{"compound": "alpha-Al2O3", "space_group": "R-3c", "system": "Zn on Al's site next to Zr on Al's site, charge +1, spin 1/2, about C1 symmetry, nucleus: Al with 6 O at 1.82 to 2.00 Å, 1.86 Å from the atom with the most spin", "method": "HSE06", "remark": "the isotropic part lacks core polarization", "principal ²⁷Al hyperfine coupling of smallest magnitude [MHz]": -24.4, "intermediate-magnitude principal component of A(²⁷Al) [MHz]": -27.5, "aluminum-27 A-tensor principal value with the largest magnitude [MHz]": -28.1}
{"compound": "wurtzite AlN", "space_group": "P63mc", "system": "Tc on Al's site, charge +1, spin 1/2, about Cs symmetry, nucleus: Al with 4 N at 1.86 to 1.95 Å, 2.93 Å from the atom with the most spin", "method": "HSE06", "remark": "the isotropic part lacks core polarization", "principal ²⁷Al hyperfine coupling of smallest magnitude [MHz]": 26.5, "intermediate-magnitude principal component of A(²⁷Al) [MHz]": 27.3, "aluminum-27 A-tensor principal value with the largest magnitude [MHz]": 33.8}